Simulation summary

According to r2SCAN, CsVOBrCl3 in P1 (biaxially strained by +2% in the (100) plane, cell otherwise fixed) (remark: without LO-TO splitting) has a maximum zone-center phonon frequency (no LO-TO splitting) of 1067 cm⁻¹.

At the PBEsol level, Sn2GeSi in Pmm2 (remark: without LO-TO splitting) shows a maximum zone-center phonon frequency (no LO-TO splitting) of 338 cm⁻¹.

At the PBEsol level, CaIn2Se4 in Fd-3m (remark: without LO-TO splitting) shows a maximum zone-center phonon frequency (no LO-TO splitting) of 228 cm⁻¹.

At the GFN1-xTB (tight binding) level, Al6P3As2Sb in P3m1 (remark: without LO-TO splitting) shows a maximum zone-center phonon frequency (no LO-TO splitting) of 462 cm⁻¹.

At the SevenNet-l3i5 (machine-learned potential) level, SrPb2SnTe4 in P2/m (remark: without LO-TO splitting) shows a maximum zone-center phonon frequency (no LO-TO splitting) of 109 cm⁻¹.

According to r2SCAN, CsBaCO3F in P-6m2 (remark: without LO-TO splitting) has a maximum zone-center phonon frequency (no LO-TO splitting) of 1417 cm⁻¹.

According to HSEsol, La3AlC in Pm-3m (remark: without LO-TO splitting) has a maximum zone-center phonon frequency (no LO-TO splitting) of 143 cm⁻¹.

According to MACE-MPA-0+D3(BJ) (machine-learned potential), fluorite-type SrCl2 in Fm-3m (remark: without LO-TO splitting) has a maximum zone-center phonon frequency (no LO-TO splitting) of 182 cm⁻¹.

According to PET-OMAD-S (machine-learned potential), RuCuAl6 in Fm-3m (remark: without LO-TO splitting) has a maximum zone-center phonon frequency (no LO-TO splitting) of 408 cm⁻¹.

At the PBEsol level, Cs2Cd2SnTe4 in C2/m (uniaxial ε_[100] = -3%, ε_⊥ = 0) (remark: without LO-TO splitting) shows a maximum zone-center phonon frequency (no LO-TO splitting) of 161 cm⁻¹.

According to PBEsol, Ca2AlN4 in I4/mmm (remark: without LO-TO splitting) has a maximum zone-center phonon frequency (no LO-TO splitting) of 818 cm⁻¹.

At the PET-OMAD-S (machine-learned potential) level, CdBeSe2 in I-42d (remark: without LO-TO splitting) shows a maximum zone-center phonon frequency (no LO-TO splitting) of 497 cm⁻¹.